Simulation summary

free monolayer of h-BN, recoil ejection of N from the surface, highest-lying N (3 N-B bonds to the surface) kicked 50° from the outward normal at a random open azimuth, 4.06 nm² in-plane cell, 0 K by r²SCAN molecular dynamics (remark: not checked against measurements) → outward kinetic energy left to the N once it has escaped (estimated after a recoil of 21.58 eV) 1.02 eV, outward kinetic energy left to the N once it has escaped (estimated after a recoil of 22.62 eV) 2.50 eV, outward kinetic energy left to the N once it has escaped (estimated after a recoil of 29.2 eV) 8.95 eV